Calculated properties

Formula	Space group	System	lab value	Functional	Remark	Calculated band gap Eg [eV]
Al2CoNi4Si3	No. 38	-	-	SCAN	-	0.00
(110)-oriented CsCl-type AuLu surface	-	10.0 Å thin film	bulk AuLu (CsCl type, Pm-3m): band gap 0 eV (a metal, no gap)	DFT-PBE	-	0.00
HfSi2	Fddd	(100) surface, 6.3 Å film	bulk HfSi2 (Cmcm): band gap 0 eV (metallic, no gap)	DFT-PBEsol	-	0.00
InGaAlAs3	P3m1	(11-20) surface, 4.2 Å film	-	DFT-HSE06	-	2.42
CdZnS2	R3m	(11-20) surface, 7.9 Å film	-	DFT-HSE06	-	3.18
BiSbTe3	Cm	-	-	PBE0	-	0.96
S2Se2SiSn	-	two-dimensional structure	-	vdW-DF-C09	-	0.15
ScGaBiAlO6	R3	-	-	DFT-HSE06	-	4.17
SSeTe2Zn4	No. 111	-	-	HSE06@PBE	-	1.87
Li2TaNbO6	R3	-	-	HSE06@PBE	-	5.44
(001)-oriented B19 IrMo surface	No. 51	4.8 Å thin film	bulk IrMo (Pmma): band gap 0 eV (a metal, no gap)	DFT-PBEsol	-	0.00
Mo2S6W	No. 8	two-dimensional structure, 2 monolayers	-	DFT-HSE06	-	1.72
PPbTe3	No. 148	two-dimensional structure, 1 monolayer	-	rev-vdW-DF2	-	1.03
(11-20)-oriented AlBSb2 surface	No. 160	8.1 Å thin film	-	DFT-PBE	-	0.40
(100)-oriented β-Ga2O3 surface	No. 12	11.9 Å thin film	bulk Ga2O3 (β, C2/m): optical gap 4.7 eV (single crystal, (100) face, UV transmission)	PBE+D4	-	2.24
(100)-oriented B2Te5 surface	No. 87	3.8 Å thin film	-	PBEsol+D3(BJ)	doubtful: the cell's symmetry or starting geometry may have kept it from a lower structure	0.00